{"formula": "CsVP2", "sg": "Fd-3m", "xc": "HSE06", "calculated band gap [eV]": 0.0}
{"formula": "AsSeCl", "sg": "#156", "case": "at 2 GPa", "xc": "LDA", "volume [Å³ per atom]": 21}
{"formula": "Sn2GePb5", "sg": "#6", "xc": "HSE06", "volume [Å³ per atom]": 38}
{"formula": "Al2GeS", "sg": "#122", "xc": "PET-OMAD-S (machine-learned potential)", "lowest optical phonon at the zone centre (negative if imaginary) [cm⁻¹]": 87.42, "mean lattice thermal conductivity at 300 K [W/(m K)]": 12.33, "lattice thermal conductivity across the c axis at 300 K [W/(m K)]": 12.65, "lattice thermal conductivity along the c axis at 300 K [W/(m K)]": 11.71, "mean lattice thermal conductivity at 300 K with a single isotope of each element [W/(m K)]": 12.74}
{"formula": "Zr2AuCu", "sg": "P4/mmm", "xc": "vdW-DF3-opt2", "remark": "doubtful: it includes the strain energy of another functional's geometry", "energy of formation [eV per atom]": -0.3}
{"formula": "Ba2YK5S6", "sg": "#12", "xc": "r²SCAN", "hole mass (harmonic mean over directions) [m_e]": 2.222, "shear modulus (Hill average) [GPa]": 6.61, "Young's modulus (Hill average) [GPa]": 17.64, "Poisson's ratio (Hill average)": 0.334, "longitudinal speed of sound in a polycrystal [km/s]": 3.202}
{"formula": "NbW2S4", "sg": "#12", "xc": "PET-OMat-S (machine-learned potential)", "lowest optical phonon at the zone centre (negative if imaginary) [cm⁻¹]": 123.2}
{"formula": "CoCuAg8", "sg": "#65", "xc": "PBEsol+DMFT", "remark": "not the ground state", "largest lasting moment of a d shell in the paramagnet [μB]": 1.850, "largest instantaneous moment of a d shell [μB]": 1.946}
{"formula": "GaAl4As3N2", "sg": "R3m", "xc": "PET-OMAD-S (machine-learned potential)", "volume [Å³ per atom]": 18}
{"formula": "Rh2PdGa", "sg": "#139", "xc": "OFR2", "remark": "doubtful: it includes the strain energy of another functional's geometry", "energy of formation [eV per atom]": -0.3}
{"formula": "HfZrTiS6", "sg": "#8", "xc": "LDA", "remark": "doubtful: it includes the strain energy of another functional's geometry", "energy of mixing from HfZr2S6 and HfTi2S6 in the C2/m structure [meV/atom]": 9.446}
{"formula": "K2NaI2Br", "sg": "Immm", "xc": "HSE12", "calculated band gap [eV]": 5.2}
{"formula": "Ba2HfSe4", "sg": "#139", "xc": "r²SCAN", "lowest optical phonon at the zone centre (negative if imaginary) [cm⁻¹]": 33.65}
{"formula": "defect chalcopyrite MgGa2Se4", "xc": "HSE06", "elastic constant C13 [GPa]": 32.39, "elastic constant C33 [GPa]": 55.46, "elastic constant C44 [GPa]": 31.04, "Poisson's ratio (Hill average)": 0.272, "longitudinal speed of sound in a polycrystal [km/s]": 3.867, "transverse speed of sound in a polycrystal [km/s]": 2.165}
{"formula": "V2AlC", "sg": "#160", "xc": "PET-OMat-S (machine-learned potential)", "shear modulus (Hill average) [GPa]": 124.1, "Young's modulus (Hill average) [GPa]": 298.9, "elastic constant C11 [GPa]": 335.8, "elastic constant C12 [GPa]": 70.84, "elastic constant C13 [GPa]": 100.2, "elastic constant C33 [GPa]": 300.8, "experimental value": "V2AlC (P63/mmc): shear modulus 116 GPa, Young's modulus 235 GPa"}
{"formula": "NiGe", "sg": "#198", "xc": "r²SCAN", "bulk modulus [GPa]": 150}